Relaxed structures from a DFT study of these cases:
- bis(ethylcyclopentadienyl)ruthenium adsorbed on a full inhibitor layer of butanethiol (bound by BuSH → C4H9S* + ½ H2; 5.3 per nm²) on W(110), with half a layer of O in threefold hollows (2×1)
- the reaction [C4H9S]* + Ru(EtCp)2 → EtCp* + [C4H9S]Ru(EtCp) (Ru(EtCp)2 = bis(ethylcyclopentadienyl)ruthenium) at a full inhibitor layer of butanethiol (bound by BuSH → C4H9S* + ½ H2; 5.3 per nm²) on W(110), with half a layer of O in threefold hollows (2×1)
- the reaction Ru(EtCp)2 → C14H17Ru* + H* (by C-H scission, on the surface's metal atoms; Ru(EtCp)2 = bis(ethylcyclopentadienyl)ruthenium) at a full inhibitor layer of butanethiol (bound by BuSH → C4H9S* + ½ H2; 5.3 per nm²) on W(110), with half a layer of O in threefold hollows (2×1)
- bis(ethylcyclopentadienyl)ruthenium adsorbed on a full inhibitor layer of butanethiol (bound by BuSH → C4H9S* + ½ H2; 5.3 per nm²), less one molecule per cell, on W(110), with half a layer of O in threefold hollows (2×1)
- the reaction [C4H9S]* + Ru(EtCp)2 → EtCp* + [C4H9S]Ru(EtCp) (Ru(EtCp)2 = bis(ethylcyclopentadienyl)ruthenium) at a full inhibitor layer of butanethiol (bound by BuSH → C4H9S* + ½ H2; 5.3 per nm²), less one molecule per cell, on W(110), with half a layer of O in threefold hollows (2×1)

They can include metastable forms and reference structures, such as a clean host or a free molecule. Learned potentials proposed many of the starting structures, and made any amorphous part.

A slab (C46H90O12RuS8W96), relaxed in r2SCAN+rVV10 with the first 48 atoms held:
253
Lattice="13.7798 0 0 -3.9889 12.308 0 0 0 32.5" pbc="T T F"
W 4.714 0.513 6
W 11.604 0.513 6
W 0.363 1.538 6
W 7.253 1.538 6
W 2.901 2.564 6
W 9.791 2.564 6
W 5.439 3.59 6
W 12.329 3.59 6
W 1.088 4.615 6
W 7.978 4.615 6
W 3.626 5.641 6
W 10.516 5.641 6
W -0.725 6.667 6
W 6.165 6.667 6
W 1.813 7.692 6
W 8.703 7.692 6
W -2.538 8.718 6
W 4.351 8.718 6
W 0 9.744 6
W 6.89 9.744 6
W 2.538 10.77 6
W 9.428 10.77 6
W -1.813 11.795 6
W 5.077 11.795 6
W 0 0 8.235
W 6.89 0 8.235
W 2.538 1.026 8.235
W 9.428 1.026 8.235
W 5.077 2.051 8.235
W 11.967 2.051 8.235
W 0.725 3.077 8.235
W 7.615 3.077 8.235
W 3.264 4.103 8.235
W 10.154 4.103 8.235
W -1.088 5.128 8.235
W 5.802 5.128 8.235
W 1.45 6.154 8.235
W 8.34 6.154 8.235
W 3.989 7.18 8.235
W 10.879 7.18 8.235
W -0.363 8.205 8.235
W 6.527 8.205 8.235
W 2.176 9.231 8.235
W 9.066 9.231 8.235
W -2.176 10.257 8.235
W 4.714 10.257 8.235
W 0.363 11.282 8.235
W 7.253 11.282 8.235
W 11.59 0.531 10.449
W 1.074 4.625 10.441
W 4.718 0.523 10.478
W 7.233 1.548 10.513
W 0.342 1.559 10.472
W 2.904 2.572 10.458
W 9.791 2.563 10.472
W 5.43 3.602 10.507
W 12.319 3.594 10.47
W 7.978 4.62 10.484
W 3.612 5.666 10.46
W 10.495 5.655 10.505
W -0.735 6.671 10.452
W 6.172 6.677 10.459
W 1.797 7.695 10.484
W 8.687 7.7 10.508
W -2.542 8.721 10.45
W 4.334 8.735 10.451
W -0.014 9.743 10.503
W 6.873 9.769 10.468
W 2.533 10.764 10.475
W 9.423 10.777 10.451
W -1.822 11.8 10.497
W 5.061 11.802 10.478
W 2.484 0.962 12.641
W 5.75 5.051 12.649
W 3.999 7.149 12.629
W 7.252 11.229 12.631
W 13.612 0.011 12.686
W 6.846 0.063 12.683
W 11.905 2.067 12.736
W 0.73 3.037 12.651
W 7.628 3.069 12.74
W 3.097 4.139 12.689
W 10.109 4.152 12.677
W -1.05 5.115 12.717
W 1.369 6.191 12.662
W 10.889 7.156 12.677
W 6.392 8.23 12.706
W -0.503 8.258 12.698
W 9.055 9.16 12.674
W -2.261 10.263 12.715
W 4.618 10.258 12.738
W 0.39 11.29 12.728
W 9.498 1.017 12.762
W 2.199 9.227 12.769
W 4.892 2.091 12.858
W 8.156 6.174 12.87
O 0.916 1.375 13.848
O 4.181 5.526 13.83
O 2.442 7.452 13.846
O 7.437 9.609 13.84
O -1.24 11.62 13.838
O 7.87 1.345 13.891
O -0.786 3.411 13.882
O 6.024 3.456 13.898
O 11.116 5.477 13.86
O 9.38 7.557 13.913
O 0.496 9.56 13.879
O 5.719 11.56 13.866
S 5.368 0.389 14.539
S 8.651 4.451 14.547
S -0.096 6.413 14.632
S 10.006 10.762 14.576
S 6.623 6.907 14.746
S 10.665 1.866 14.825
S 3.314 2.845 14.771
S 3.336 10.107 14.818
H 7.667 12.008 15.313
H 1.693 4.981 15.385
H 3.944 7.851 15.516
H 1.569 0.01 15.815
C 11.353 0.556 15.915
H 5.309 3.573 15.927
H 4.077 4.814 15.915
C 1.126 5.767 15.889
H 8.63 7.543 15.944
H 10.994 8.475 16.015
C 3.895 8.822 16.011
H 7.398 8.79 16.023
H -1.096 10.217 15.99
C 4.246 3.749 16.09
H 1.79 6.612 16.063
C 7.569 7.715 16.118
C -2.9 11.378 16.089
H 7.117 0.237 16.171
C 6.089 0.597 16.225
H -1.059 4.079 16.179
H 10.405 4.246 16.169
C 9.361 4.549 16.252
H 4.907 9.103 16.316
H 12.254 0.991 16.361
H 6.091 1.673 16.411
H 5.47 12.04 16.429
H 0.384 3.179 16.547
H 9.309 5.604 16.53
C -1.95 10.353 16.663
H 8.566 2.634 16.773
H 1.909 8.642 16.799
H -3.73 11.571 16.774
H 1.212 11.081 16.889
C 10.333 0.134 16.955
C -0.295 3.942 16.951
C -2.605 9.008 16.956
H 4.196 0.179 17.149
C 0.461 5.247 17.145
C 8.556 3.653 17.174
H 7.508 3.974 17.173
C 2.926 8.794 17.185
C 1.242 12.13 17.201
H 7.37 10.591 17.319
H 7.085 6.054 17.398
C 7.083 7.15 17.44
H -0.74 8.054 17.447
H 10.189 9.171 17.409
H 9.991 1.004 17.531
C 3.798 3.328 17.479
H 3.89 2.244 17.606
H 2.737 3.561 17.622
H -0.214 6.002 17.557
H 6.039 7.435 17.6
H -1.557 10.772 17.599
H 3.295 6.74 17.691
H 2.916 9.77 17.682
H 1.251 5.108 17.898
C -1.741 8.162 17.875
C 6.902 11.389 17.908
H -2.154 7.16 18.018
H 12.258 2.561 18.095
C -0.928 3.466 18.247
C 3.261 7.709 18.202
H 5.048 10.309 18.197
H 0.338 0.809 18.331
H 5.69 3.748 18.384
H 4.611 5.12 18.359
C 4.645 4.039 18.532
H 8.959 7.257 18.492
H 7.696 11.829 18.525
H 10.151 3.323 18.559
C 9.112 3.66 18.594
C 7.926 7.599 18.63
H 4.269 7.878 18.597
C 1.751 12.227 18.633
H 12.191 4.234 18.66
H 7.971 8.694 18.659
H 2.789 11.874 18.673
C 5.816 10.799 18.799
H 5.764 0.97 18.946
H -1.632 8.633 18.857
H -0.179 3.236 19.01
H 9.14 4.689 18.973
H 1.248 7.521 18.994
C 0.774 0.434 19.244
H 8.273 1.747 19.175
H 0.822 10.374 19.259
H 9.924 10.592 19.296
C 2.271 7.656 19.357
H 5.321 11.58 19.384
C 8.32 2.774 19.547
H 6.215 10.058 19.497
C 0.88 11.416 19.583
H -0.14 11.808 19.604
H 7.293 3.128 19.662
C -3.324 11.412 19.758
H 7.309 5.976 19.931
C 7.372 7.068 19.947
H 2.297 8.582 19.936
C 4.23 3.734 19.964
H 2.496 6.831 20.038
H 1.824 2.234 20.059
H 6.363 7.449 20.127
C 1.56 1.193 20.162
H 11.165 1.834 20.157
H 4.264 2.66 20.166
H 3.208 4.075 20.156
H 8.775 2.748 20.54
H 1.268 11.43 20.604
H 4.884 4.233 20.683
H 7.995 7.356 20.796
C -2.6 11.356 20.991
H 6.895 11.619 21.046
C 11.585 1.432 21.067
Ru 13.55 0.493 21.177
C 1.944 0.345 21.252
C 11.436 0.093 21.54
H -2.491 10.484 21.618
H 12.698 3.174 21.928
H 3.881 0.675 22.042
C 12.396 2.141 22.005
H 8.854 9.681 22.069
C 2.84 0.74 22.383
H 7.116 9.67 22.366
H 2.664 1.795 22.613
C 8.093 9.74 22.85
C 8.168 12.265 22.77
C 12.746 1.234 23.054
H -1.058 11.159 23.449
H 8.197 8.874 23.505
C 8.233 11.042 23.63
C -1.321 12.202 23.637
H -0.428 1.467 23.917
H -2.358 12.23 23.977
H 9.179 11.047 24.179
H 3.307 0.255 24.443
H 7.441 11.098 24.387

A slab (C46H90O12RuS8W96), relaxed in r2SCAN+rVV10 with the first 48 atoms held:
253
Lattice="13.7798 0 0 -3.9889 12.308 0 0 0 32.5" pbc="T T F"
W 4.714 0.513 6
W 11.604 0.513 6
W 0.363 1.538 6
W 7.253 1.538 6
W 2.901 2.564 6
W 9.791 2.564 6
W 5.439 3.59 6
W 12.329 3.59 6
W 1.088 4.615 6
W 7.978 4.615 6
W 3.626 5.641 6
W 10.516 5.641 6
W -0.725 6.667 6
W 6.165 6.667 6
W 1.813 7.692 6
W 8.703 7.692 6
W -2.538 8.718 6
W 4.351 8.718 6
W 0 9.744 6
W 6.89 9.744 6
W 2.538 10.77 6
W 9.428 10.77 6
W -1.813 11.795 6
W 5.077 11.795 6
W 0 0 8.235
W 6.89 0 8.235
W 2.538 1.026 8.235
W 9.428 1.026 8.235
W 5.077 2.051 8.235
W 11.967 2.051 8.235
W 0.725 3.077 8.235
W 7.615 3.077 8.235
W 3.264 4.103 8.235
W 10.154 4.103 8.235
W -1.088 5.128 8.235
W 5.802 5.128 8.235
W 1.45 6.154 8.235
W 8.34 6.154 8.235
W 3.989 7.18 8.235
W 10.879 7.18 8.235
W -0.363 8.205 8.235
W 6.527 8.205 8.235
W 2.176 9.231 8.235
W 9.066 9.231 8.235
W -2.176 10.257 8.235
W 4.714 10.257 8.235
W 0.363 11.282 8.235
W 7.253 11.282 8.235
W 1.072 4.626 10.444
W -2.545 8.723 10.447
W 4.719 0.519 10.477
W 11.593 0.529 10.453
W 7.234 1.549 10.513
W 0.341 1.556 10.476
W 2.904 2.571 10.456
W 9.794 2.563 10.471
W 5.431 3.601 10.503
W 12.318 3.591 10.47
W 7.983 4.623 10.483
W 3.611 5.667 10.459
W 10.496 5.655 10.509
W -0.73 6.669 10.453
W 6.174 6.678 10.459
W 1.801 7.694 10.479
W 8.688 7.704 10.51
W 4.334 8.736 10.451
W -0.015 9.742 10.502
W 6.873 9.772 10.467
W 2.535 10.765 10.472
W 9.423 10.777 10.453
W -1.825 11.797 10.499
W 5.061 11.801 10.476
W 2.489 0.963 12.638
W 0.728 3.042 12.646
W 5.756 5.05 12.642
W 4.002 7.151 12.63
W 7.26 11.222 12.635
W 6.841 0.058 12.683
W 11.909 2.061 12.74
W 7.634 3.067 12.729
W 3.101 4.141 12.684
W 10.117 4.155 12.682
W -1.044 5.136 12.73
W 1.383 6.182 12.693
W 10.892 7.166 12.681
W 6.392 8.234 12.701
W -0.5 8.271 12.66
W 9.052 9.15 12.665
W -2.287 10.267 12.737
W 4.62 10.261 12.737
W 0.394 11.28 12.717
W 9.635 12.301 12.707
W 9.497 1.018 12.755
W 2.203 9.218 12.769
W 4.899 2.089 12.85
W 8.164 6.185 12.879
O 0.921 1.386 13.841
O 4.191 5.522 13.823
O 7.46 9.611 13.848
O -1.227 11.62 13.821
O 7.867 1.346 13.88
O -0.785 3.404 13.885
O 6.033 3.452 13.89
O 11.114 5.487 13.866
O 2.46 7.459 13.862
O 9.384 7.566 13.93
O 0.486 9.534 13.869
O 5.716 11.56 13.86
S 5.364 0.388 14.549
S 8.649 4.46 14.543
S 3.332 2.842 14.744
S -0.023 6.271 14.665
S 6.614 6.916 14.732
S 10.06 10.818 14.702
S 10.641 1.863 14.818
S 3.324 10.122 14.815
H 7.49 11.94 15.348
H 1.167 4.319 15.414
H 4.162 7.926 15.449
H 1.492 0.294 15.766
C 11.241 0.524 15.925
H 5.307 3.596 15.932
H 4.044 4.81 15.915
C 0.637 5.107 15.95
H 8.45 7.946 15.972
C 3.874 8.825 15.994
H -1.721 11.039 16.032
H 7.196 0.352 16.09
C 4.239 3.749 16.081
H -1.312 4.265 16.109
H -2.333 7.512 16.122
C 7.378 7.844 16.145
H 6.941 8.843 16.089
C -2.677 11.564 16.051
C 6.158 0.67 16.19
H 10.404 4.328 16.161
C 9.375 4.678 16.223
H 6.132 1.752 16.335
H 12.169 0.906 16.353
H 9.375 5.758 16.388
H 1.849 8.284 16.445
H 1.363 5.677 16.535
H 4.763 9.229 16.488
H 5.339 12.076 16.488
H 0.31 2.542 16.769
C -0.492 4.527 16.783
H -1.845 9.016 16.904
C 10.195 0.222 16.983
H 8.563 2.846 16.966
C 2.77 8.521 16.991
C -1.967 7.942 17.057
H 1.469 11.152 17.052
H 4.346 0.182 17.248
C 8.556 3.907 17.241
H 7.51 4.23 17.202
H -0.975 7.523 17.242
H 3.334 6.477 17.271
H 6.038 6.651 17.339
C 1.419 12.224 17.268
H 9.846 1.153 17.446
C 3.75 3.273 17.434
C 7.022 7.125 17.44
C -3.358 11.459 17.399
H 9.478 12.007 17.387
H 3.822 2.183 17.502
C -0.059 3.26 17.514
H 2.689 3.513 17.543
H -0.877 5.268 17.493
H 7.728 6.311 17.616
H 2.561 9.408 17.602
H 10.171 10.417 17.63
H 7.114 10.684 17.612
H 11.694 2.537 17.696
C 3.153 7.358 17.897
H 9.867 8.044 17.953
C 6.731 11.601 18.073
H 1.824 0.737 18.234
H 0.783 3.473 18.183
C 10.859 7.648 18.204
C 12.584 2.655 18.318
H 10.73 6.566 18.305
H 4.108 7.58 18.389
H 5.592 3.638 18.474
H 4.483 4.989 18.513
H 1.122 6.86 18.491
H 6.199 8.771 18.535
H -1.526 11.431 18.51
C -2.452 12.018 18.494
H 7.077 0.008 18.614
C 6.001 0.212 18.642
H 10.169 3.791 18.645
C 4.534 3.897 18.584
H 7.588 12.07 18.567
H 12.85 1.675 18.714
C 9.116 4.084 18.651
C 6.995 8.033 18.663
H 7.928 8.605 18.736
H 4.822 10.749 18.668
H 5.902 1.283 18.852
H 9.102 5.146 18.922
C 2.098 7.048 18.948
H -0.406 8.929 19.14
C 5.674 11.272 19.116
H 12.322 3.29 19.165
H 8.325 2.22 19.427
H 2.365 6.168 19.537
C -2.497 8.232 19.522
H 1.969 7.884 19.641
H 1.483 10.638 19.582
H 5.292 12.185 19.582
C 8.363 3.278 19.7
H 7.334 3.628 19.806
H -0.042 5.109 19.779
C -1.24 8.846 19.822
C 1.364 11.711 19.757
H 0.292 11.914 19.822
H 0.017 0.329 19.918
C 4.021 3.441 19.943
H 5.825 6.69 19.903
C 6.765 7.247 19.948
H 6.074 10.639 19.911
C -3.096 11.986 19.872
H 4.086 2.353 20.042
H 2.972 3.717 20.079
H 7.565 6.519 20.112
H -3.416 10.975 20.125
H 1.589 0.008 20.646
H 11.227 4.508 20.602
H 8.841 3.354 20.679
C -0.469 5.331 20.745
C 10.47 8.344 20.699
H 1.809 11.942 20.727
H 4.592 3.886 20.761
H 6.723 7.902 20.82
H 9.455 7.985 20.796
C 11.989 5.011 21.18
Ru -1.55 7.171 21.206
C -1.273 9.332 21.164
C -2.558 9.024 21.709
H -0.475 9.852 21.672
C 0.189 6.007 21.818
H 1.2 6.386 21.805
C 11.818 5.481 22.522
H 9.727 5.222 22.7
H -2.905 9.281 22.698
C -0.728 6.097 22.91
C 10.599 5.26 23.361
H 10.672 4.268 23.825
H -0.525 6.56 23.864
H 10.299 7.301 24.004
C 10.381 6.307 24.445
H 9.47 6.1 25.008
H 11.211 6.322 25.154
